According to MACE-MPA-0 (machine-learned potential), Ti2HfC3 [I4/mmm] has an elastic stiffness constant C44 of 171.2 GPa, a Poisson's ratio from the Hill-averaged bulk and shear moduli of 0.189, a polycrystalline P-wave velocity of 8.053 km/s, a transverse wave speed c_T in a polycrystalline solid of 4.989 km/s and a Debye temperature (elastic) of 733.7 K.